Computed values

BeCdZn2Se4 [R3m, No. 160] | HSE06 hybrid DFT | calculated direct gap Eg,dir: 2.110 eV | directionally averaged hole effective mass (harmonic mean): 0.409 mₑ
CsRb3K2Tl2Te4 [Pm, No. 6] | PBE0-1/3 (remark: without LO-TO splitting) | highest-frequency Γ mode without LO–TO splitting: 124 cm-1
ZnCdSn2P2As2 [C2, No. 5] | HSE06 hybrid DFT | mass per unit volume: 5.111 g/cm^3 | mean nearest-neighbour (NN) spacing: 2.487 angstrom | lattice parameter a: 8.320 angstrom | b lattice parameter: 11.72 angstrom | c lattice constant: 5.874 angstrom | conventional unit cell angle β: 134.7 degrees
KNa2Au3BiSb [R3m, No. 160] | WC | wavenumber of the lowest-lying optical phonon at the Brillouin zone centre (negative if imaginary): 41.67 cm-1